Simulation summary

- cinnabar-type HgSe, +3.6% shear strain between [11-20] and [1-100]: r2SCAN+D3(BJ) mean electron mass 0.60 m_e; vs measured: unstrained HgSe (zinc blende, F-43m): electron mass = 0.03 m_e
- Li2BaSiO4 [I-42m], +1% biaxial strain in the (100) plane: r²SCAN mean electron mass 0.53 m_e
- triclinic C₁₂H₈N₂Se₄ [P-1]: LDA mean electron mass 0.50 m_e
- alpha-WCl₆, +6.75% shear strain between [1-100] and [11-20]: r2SCAN+D3(BJ) (remark: doubtful) mean electron mass 1.30 m_e
- trigonal LiCaLuF₆ [P3], +0.8% uniaxial strain along [1-100]: PBEsol (remark: doubtful: the differences between the cells may be largely numerical noise or rounding) mean electron mass 0.55 m_e
- orthorhombic La₂O₃ [Pnma], -1% biaxial strain in the (100) plane: r²SCAN mean electron mass 0.81 m_e
- B2 SrO, at 15 GPa: r²SCAN mean electron mass 0.47 m_e; vs measured: SrO (Fm-3m) at ambient pressure: electron mass = 0.77 m_e (polaron, Hall mobility)
- tetragonal Ba₂HgMoO₆ [I4/m]: optB88-vdW mean electron mass 0.40 m_e